diamond cubic elemental silicon, S_Si center, charge-neutral by HSE (remark: rough, as its electronic state depends on the k-points; the force constants are rough) => spring constant along the S–Si axis for each of the 4 nearest Si atoms 0.8 eV/Å²